compound	system	method	remark	harmonic frequency [cm⁻¹]
α-cristobalite SiO₂(101) slab bearing 4.9 single silanols (≡Si-OH) per square nanometer of surface	band of the Mo-O stretch of O bonded to Mo and Si (mixed with the Si-O stretch of O bonded to Mo and Si; one mode per cell) at the reacting site before the step O-MoCl4* + H2O + H2O → O-MoCl3(OH)* + HCl + H2O (earlier: MoCl5 binds at O-H and loses Cl as HCl), lateral cell size 1.6 nm²	r2SCAN+rVV10	such values missed their lab check in r2SCAN+rVV10	954